Computed values

According to r2SCAN, AlFe3Ti2 in P4/mmm, tetragonal has a volume per atom of 12 Å^3/atom.
According to PBEsol, GaZnScO4 in R3m, rhombohedral (ε_biax = +2.4% in the (0001) plane, all other strains zero) has an energy relative to the unstrained structure of 15.08 meV/atom and an average in-plane normal stress (+ tensile, − compressive) of 8.751 GPa.
At the PBEsol level, Pb2CaBa3O9 in P-3m1, trigonal shows a density of electronic states g(E) within roughly 0.4 eV on either side of the Fermi level of 0.841 states/eV per atom.
At the r2SCAN level, CoPu2 in P-62m, hexagonal (remark: doubtful: it relaxed to a cell whose proportions differ from the given one's by over 8%) shows a density of electronic states g(E) within roughly 0.2 eV on either side of the Fermi level of 2.287 states/eV per atom, a spin polarization near the Fermi level of 67.68 % and a maximum local spin moment of 4.933 Bohr magnetons.
At the r²SCAN+D3(BJ)-ATM level, C11H15CuCl2N2O2 in P1 (on the lattice of C11H15AuCl2N2O2) shows an orientationally averaged effective hole mass (harmonic average) of 3.936 mₑ.
At the r2SCAN level, In3Al2P3Sb2 in Imm2 (-0.5% uniaxial strain along [100]) shows a lattice parameter a of 4.222 Å, a unit cell dimension b of 4.244 Å, a lattice constant c of 29.98 Å, a ρ_calc of 4.543 g/cm3, a mean nearest-neighbour (NN) spacing of 2.549 Å and a shortest Al–neighbor distance in the first coordination shell of 2.432 Å.
According to PBEsol+SOC, gillespite-type CrSrSi4O10 has a maximum local spin moment of 3.517 Bohr magnetons and a largest single-atom μ_orb (magnitude) of 0.039 Bohr magnetons.
At the HSEsol level, MnFeS2 in P-4m2 (-1.5% biaxial strain in the (001) plane, other dimensions held) (remark: not the ground state; doubtful) shows a maximum local spin moment of 3.818 Bohr magnetons.